r²SCAN predicts that Cu3O6Sc (space group No. 15) has a formation energy of -1.35 eV per atom.

r²SCAN predicts that the (010) surface of BaTiS3 (space group Pnma) has a surface energy of 0.40 J/m².